DFT results

Formula  Space group  Functional  Remark  Formation energy [eV atom⁻¹]
Fe7Al2  No. 164  HSE06  doubtful  -0.14